DFT results

At the r²SCAN level, CuIn4Mg (I4/mcm, No. 140) shows a cell length a of 6.918 Å and a lattice parameter c of 11.12 Å.
At the HSE06@PBE level, BiSb3SeTe5 (Cm, No. 8) shows a calculated bandgap energy of 0.4 eV.